Simulation summary

NaSr2LaS4 in P2/m by PET-OMAD-S (machine-learned potential) -> E_form -1.96 eV atom⁻¹
LiMgTeI in R3m, #160 by r2SCAN -> E_form -1.26 eV atom⁻¹
AlInSiS in Cc by mBEEF -> E_form -0.34 eV atom⁻¹
MgCd3SeTe3 in R3m, #160 by r2SCAN -> V/N 33.0 A^3/atom
CrB-type scandium monosilicide in Cmcm, #63, ε_[010] = -3%, uniaxial by PBEsol (remark: without LO-TO splitting) -> highest-frequency Γ mode without LO–TO splitting 415 cm⁻¹
Cd3MgSe2Te2 in P3m1, #156 by LDA -> calculated bandgap 0.43 eV
Ag2Ni3As in R-3m, #166 by MACE-MPA-0 (machine-learned potential) -> lowest zone-center optical phonon frequency (negative if imaginary) 79.24 cm⁻¹
Mg3CdZr4Zn4 in I4mm by HSE06 -> V/N 19.7 A^3/atom
CdHg4Zn3Te8 in P3m1, #156 by PBEsol -> E_form -0.24 eV atom⁻¹
InGaAsBi in I2_12_12_1, #24 by r2SCAN (remark: without LO-TO splitting) -> highest-frequency Γ mode without LO–TO splitting 221 cm⁻¹
Sn2SiGe5 in Cm, #8, +2% isotropic strain within the (001) plane by PBEsol -> lowest zone-center optical phonon frequency (negative if imaginary) 46.43 cm⁻¹
InGa3P2Sb2 in R3m, +1.5% shear strain between [11-20] and [1-100] by HSE06 -> calculated bandgap 0.00 eV